When HfSnSSe3 (P3m1) (+2% biaxial strain in the (0001) plane) is calculated with MACE-MPA-0+D3(BJ) (machine-learned potential), the average volume per atom is 25.6 A^3/atom. We ran r2SCAN meta-GGA on Au2CsCl3 (Cmcm) and found that its electron band mass is 0.69 m_e. When Nb2Ti4C3N3 (Pm) ((001) in-plane biaxial strain of +1.6%) is calculated with r2SCAN meta-GGA, the lattice parameter a is 5.412 Å, the b-axis lattice constant is 3.113 Å, the lattice parameter c is 7.465 Å, the ρ is 6.012 g cm⁻³, the average distance from each atom to its closest neighbor is 2.161 Å and the shortest C–X distance (X in the first shell) is 2.131 Å. When Mn6Tb2P5 (I4/mmm) is calculated with GGA-PBE, the lattice parameter a is 3.817 Å and the lattice parameter c is 25.26 Å.